First-principles data

| formula | space group | system | method | remark | formation enthalpy [eV atom⁻¹] | experimental value |
|---|---|---|---|---|---|---|
| TiW3N2 | Imm2 | - | BLYP | doubtful: it includes the strain energy of another functional's geometry | -0.4 | - |
| CTe3Se | Cm | - | LDA | doubtful: it includes the strain energy of another functional's geometry | 0.7 | - |
| MgSnO2 | Pm | - | r2SCAN | doubtful: it includes the strain energy of another functional's geometry | -1.9 | - |
| AgI | - | sheet | PBEsol | - | -0.3 | - |
| ScGa2AlO6 | Cm | - | PBE | doubtful: it includes the strain energy of another functional's geometry | -2.6 | - |
| FeB-type zirconium monosilicide | - | - | LDA | doubtful: it includes the strain energy of another functional's geometry | -1.0 | formation enthalpy = -0.802 eV/atom (FeB type, 298 K) |
| Cu2NiAl | Fm-3m | - | r2SCAN+rVV10 | - | -0.2 | - |
| ordered W0.25Mo0.75N | P-6m2 | - | MACE-MPA-0 (machine-learned potential) | - | -0.4 | - |
| Ho7Ni4In13 | P4/m | - | PBE | - | -0.4 | - |
| Na2SrSiS4 | P-42c | - | PBEsol | - | -1.2 | - |
| K3ScF2Cl4 | I4/mmm | - | PET-MAD-S 1.6 (machine-learned potential) | - | -2.6 | - |
| ordered Sr0.5Ca0.5ZrO3 | P4/mmm | - | r2SCAN+rVV10 | - | -3.6 | - |
| Sc2InN3 | Immm | - | SevenNet-0+D3(BJ) (machine-learned potential) | - | -1.4 | - |
| NiCdSn8 | C222 | - | r2SCAN | doubtful: it includes the strain energy of another functional's geometry | 0.1 | - |
| WMoN2 | P63/mmc | - | PBEsol | - | -0.6 | - |
| ZnSnN2 | R-3m | - | PBE | doubtful: it includes the strain energy of another functional's geometry | 0.3 | - |